Simulation summary

| Formula | Symmetry | System | Functional | Remark | Nearest-neighbor Ga-O distance (charge state +2) [Å] | Ga off-site displacement, q = +2 [Å] | Nearest-neighbor Ga-O distance (charge state 0) [Å] | Ga off-site displacement, q = 0 [Å] | Nearest-neighbor Ga-O distance (charge state -1) [Å] | Ga off-site displacement, q = -1 [Å] |
|---|---|---|---|---|---|---|---|---|---|---|
| HfZrO4 | Cmmm | Ga on Hf's site | DD-RSH-CAM | this charge state isn't settled | 1.82 | 0.51 | 1.95 | 0.14 | 2.04 | 0.01 |